InGa₅As₃Sb₃ in No. 156, +2.4% biaxial strain in the (0001) plane, other dimensions held
functional: r²SCAN
average in-plane normal stress (+ tensile, − compressive): 3.080 GPa

Ba2ReH7 in Cm, -0.8% biaxial strain in the (001) plane
functional: PET-OMat-S (machine-learned potential)
average in-plane normal stress (+ tensile, − compressive): -0.675 GPa

Sr₃Ti₂ZrO₉ in No. 164, +2.4% biaxial strain in the (0001) plane, other dimensions held
functional: r²SCAN
average in-plane normal stress (+ tensile, − compressive): 9.237 GPa

AgCu8 in I4/mmm, +2.4% biaxial strain in the (001) plane
functional: BEEF-vdW
average in-plane normal stress (+ tensile, − compressive): 1.659 GPa

Cs4Cu3Ag in Pmm2, +2% biaxial strain in the (001) plane
functional: vdW-DF-cx
average in-plane normal stress (+ tensile, − compressive): 0.418 GPa

strontium metavanadate in No. 12, +2.4% biaxial strain in the (010) plane, other dimensions held
functional: r²SCAN
remark: doubtful: two programs disagree under PBEsol
average in-plane normal stress (+ tensile, − compressive): 1.512 GPa

alpha-stannous sulfide, +3% biaxial strain in the (001) plane, other dimensions held
functional: SCAN+rVV10
average in-plane normal stress (+ tensile, − compressive): 1.830 GPa

BaAgGa₃ in No. 107, +2.4% biaxial strain in the (001) plane
functional: HSE06
average in-plane normal stress (+ tensile, − compressive): 1.415 GPa

Pb₃CdTe₄ in No. 47, -2% biaxial strain in the (001) plane
functional: r²SCAN
average in-plane normal stress (+ tensile, − compressive): -1.870 GPa

SnGeSiO₆ in No. 149, -3% biaxial strain in the (0001) plane
functional: GGA-PBEsol
average in-plane normal stress (+ tensile, − compressive): -16.12 GPa

CaGe₃S₄ in No. 6, -2.4% biaxial strain in the (010) plane
functional: LDA
average in-plane normal stress (+ tensile, − compressive): -2.249 GPa

ScZrTaO₆ in No. 102, +2.4% biaxial strain in the (001) plane, other dimensions held
functional: GGA-PBEsol
average in-plane normal stress (+ tensile, − compressive): 9.344 GPa

boron nitride in No. 42, -2% biaxial strain in the (010) plane
functional: rev-vdW-DF2
average in-plane normal stress (+ tensile, − compressive): -23.82 GPa

Ag₃As₁₁ in No. 8, -2% biaxial strain in the (001) plane
functional: HSE06
remark: doubtful: a label or description may not fit the structure that was computed
average in-plane normal stress (+ tensile, − compressive): -1.460 GPa

Ba₂Zn₄Bi₃P in No. 21, +1.5% biaxial strain in the (001) plane
functional: GGA-PBEsol
average in-plane normal stress (+ tensile, − compressive): 1.407 GPa

Y₃Rh₂Ag in No. 123, +1.5% biaxial strain in the (001) plane
functional: HSE06
average in-plane normal stress (+ tensile, − compressive): 2.446 GPa